Simulation summary

Q: What does HISS give for a Si dangling bond backed by two Si and one Ge near the SiO2/Si0.5Ge0.5(001) interface, with the Si0.5Ge0.5 strained to Si (0.8 Å into the Si0.5Ge0.5 from interface 2, total charge 0, reaction: Si-H + HF → Si-F + H2) (remark: one path at one site in one model; not checked against measurements)?
A: The energy at the top of the reaction barrier, taking the isolated uncharged passivated site plus HF in vacuum as zero is 1.74 eV, the FS energy vs. lone neutral passivated center and HF(g) is -0.18 eV and the E(separated products) − E(separated reactants) is -0.76 eV.

Q: What does ωB97X-D3(BJ) give for the transition state for the protolysis reaction MoBr4 + (CH3)3CNH2 → Mo((CH3)3CNH)Br3 + HBr in the gas phase (along the triplet reaction path)?
A: The r_Mo–Br (breaking bond) is 3.35 Å, the MBO of the breaking Mo–Br bond is 0.25, the r_H–N (breaking bond) is 1.51 Å, the MBO of the breaking H–N bond is 0.17, the length of the developing molybdenum–nitrogen bond is 1.97 Å and the Mayer bond order between the bond-forming Mo and N atoms is 0.91.

Task: estimate the r2SCAN-D4/SMD//B3LYP-D4 with no outer waters and a literature proton hydration energy result for the aqueous equilibrium [Ce(C6H6O7)(H2O)6]⁺ ⇌ [Ce(C6H5O7)(H2O)6] + H⁺ (ligand, in any protonation state: citrate) (remark: the same calculation in ωB97M-V/SMD missed its lab check; the method's mean absolute error on like measurements is 4.0 log units; Ce's f orbital was held fixed, which can move it by several kJ/mol).
Answer: pKa value at 25 °C 3.8

Q: What does PBEsol (partly with r2SCAN force constants) + T-matrix give for a W dopant on a B site (WB) in cubic BAs (q = -1, W displaced from the lattice site on relaxation, similar to a vacancy–interstitial complex) (remark: not checked against measurements; rough, as its electronic state depends on the k-points; sensitive to a small gap between the defect's levels)?
A: The ν_res, lowest resonant scattering frequency of phonons, sharp or broad, from phase shifts is 1.8 THz.